Q: What does PET-OMAD-S (machine-learned potential) give for TiNbC [P3m1] (remark: doubtful: the cell is unstable against strain in DFT)?
A: The c44 is 42.35 GPa, the ν_H is 0.310, the polycrystalline longitudinal elastic wave velocity v_l is 6.378 km/s, the v_t (polycrystal) is 3.349 km/s and the Debye characteristic temperature from elastic data is 470.5 K.

Q: What does DFT-PBEsol give for SnN3 [R-3m]?
A: The c44 is 49.82 GPa, the ν_H is 0.292, the polycrystalline longitudinal elastic wave velocity v_l is 5.332 km/s, the v_t (polycrystal) is 2.889 km/s and the Debye characteristic temperature from elastic data is 432.5 K.

Q: What does SevenNet-l3i5 (machine-learned potential) give for HfZrCO [P3m1]?
A: The c44 is 41.34 GPa, the ν_H is 0.362, the polycrystalline longitudinal elastic wave velocity v_l is 5.491 km/s, the v_t (polycrystal) is 2.555 km/s and the Debye characteristic temperature from elastic data is 366.7 K.

Task: estimate the PET-OMAD-S (machine-learned potential) result for KZnSb [P6_3/mmc].
Answer: c44 11.65 GPa, ν_H 0.211, polycrystalline longitudinal elastic wave velocity v_l 3.611 km/s, v_t (polycrystal) 2.187 km/s and Debye characteristic temperature from elastic data 230.4 K

Q: What does GFN1-xTB (tight binding) give for InAl2PAs2 [I-4m2]?
A: The c44 is 14.25 GPa, the ν_H is 0.378, the Vickers hardness (empirical model) is 2.607 GPa, the polycrystalline longitudinal elastic wave velocity v_l is 4.594 km/s, the v_t (polycrystal) is 2.037 km/s and the Debye characteristic temperature from elastic data is 239.8 K.

Task: estimate the DFT-PBEsol result for SrAlGeH [P3m1].
Answer: c44 43.15 GPa, ω_max(Γ) of the simulation cell 1214 cm^-1, ν_H 0.182, polycrystalline longitudinal elastic wave velocity v_l 5.114 km/s, v_t (polycrystal) 3.187 km/s and Debye characteristic temperature from elastic data 393.4 K

Task: estimate the DFT-PBEsol result for LiCu2Al [Fm-3m].
Answer: c44 89.62 GPa and ν_H 0.296

Q: What does DFT-r2SCAN give for B2 BePd [Pm-3m]?
A: The c44 is 85.97 GPa, the directionally averaged bare plasma frequency is 7.268 eV, the bulk resistivity × MFP, directional mean is 7.811 10⁻¹⁶ Ω m², the ν_H is 0.336, the polycrystalline longitudinal elastic wave velocity v_l is 5.684 km/s and the v_t (polycrystal) is 2.826 km/s.

Q: What does PET-OMAD-S (machine-learned potential) give for TaP [Fdd2]?
A: The c44 is 107.2 GPa, the ν_H is 0.272, the polycrystalline longitudinal elastic wave velocity v_l is 5.521 km/s, the v_t (polycrystal) is 3.091 km/s and the Debye characteristic temperature from elastic data is 411.3 K.

Q: What does DFT-PBEsol give for SrGaGeH [P3m1] (+1.5% biaxial strain in the (0001) plane)?
A: The c44 is 40.87 GPa, the ΔE vs. the undeformed cell is 3.746 meV/atom, the mean in-plane stress (negative in compression) is 2.203 GPa, the ν_H is 0.164, the polycrystalline longitudinal elastic wave velocity v_l is 4.434 km/s and the v_t (polycrystal) is 2.812 km/s.

Q: What does PET-OMAD-S (machine-learned potential) give for hexagonal La2O3 (at 8 GPa) (remark: doubtful: it relaxed to a cell whose proportions differ from the given one's by over 8%)?
A: The c44 is 91.17 GPa, the ν_H is 0.058, the polycrystalline longitudinal elastic wave velocity v_l is 5.197 km/s, the v_t (polycrystal) is 3.559 km/s and the Debye characteristic temperature from elastic data is 470.2 K.
In the lab, La2O3 (P-3m1) at ambient pressure shows a Debye temperature of 433 K.

Task: estimate the DFT (LDA) result for Heusler TiCu2In.
Answer: c44 96.43 GPa, ν_H 0.336, polycrystalline longitudinal elastic wave velocity v_l 5.128 km/s, v_t (polycrystal) 2.550 km/s and Debye characteristic temperature from elastic data 351.9 K